Calculated properties

GaPSe4 (I-4), (100) surface, 6.0 Å film; PBE; γ_surf 0.3 J/m²
PdPtFe2 (#47); SevenNet-0 (machine-learned potential) (remark: without LO-TO splitting); highest optical phonon frequency at Γ 178 cm⁻¹
PbTaS2 (#194), (11-20) face, slab thickness = 6.8 Å; r2SCAN+SOC (remark: doubtful: it includes the strain energy of another functional's geometry); γ_surf 1.0 J/m²
antiperovskite PbSr3O, F(O) defect, 1/7 substitution; PBE; lattice parameter along the a axis 5.224 Å; doped-site bond distance d_avg, averaged over the 6 nearest neighbours 2.721 Å; relative change in volume per atom 1.206 %
MgGeP2 (#33), (010) face, slab thickness = 4.1 Å; r2SCAN; EA 4.2 eV
Mo2AlKO8 (#164), (10-10) face, slab thickness = 9.7 Å; WC; computed Eg 0.5 eV
Ga4Mn (#166), Mg(Mn) defect, 1/6 substitution; PBE; DOS near EF (about ±0.4 eV) 0.423 states/eV per atom; degree of spin polarisation around EF 9.49 %; net spin magnetic moment per cell 1.72 μ_B; maximum atom-resolved spin moment 1.118 μ_B
HfCaAs2 (#166), O(i)^{0} defect, biaxial ε∥ = -0.5% in (0001) ({111} in cubic indices), 28 atoms/cell; TPSS; DOS near EF (about ±0.4 eV) 0.181 states/eV per atom
GeSi3O8 (C2); HSE06; computed width of the largest electronic gap close to EF 6.575 eV; computed ε(lowest unoccupied) − ε(highest occupied) 6.575 eV
Ge2HfSi3N8 (#6); LAK; computed Eg 3.6 eV
Al2Ru3Nb (#65); rev-vdW-DF2; DOS near EF (about ±0.4 eV) 0.385 states/eV per atom
HfTaNb4N6 (Pm), O substituting for N (next to 1 Hf, 3 Nb and 2 Ta), 1 in 12; PBE (remark: doubtful: it includes the strain energy of another functional's geometry); substitution energy -0.8 eV
FeScCl6 (#146), two-dimensional (2D) nanosheet, layer count 2; LAK; valence band maximum below the vacuum level 8.3 eV
Cu4Li3NaO4 (#44); r2SCAN; ΔEf -1.2 eV per atom
ilmenite TiMgO3, (0001) face, slab thickness = 18.7 Å; PBE; valence band maximum below the vacuum level 4.3 eV
NaBi (P4/mmm); LAK; DOS near EF (about ±0.4 eV) 0.342 states/eV per atom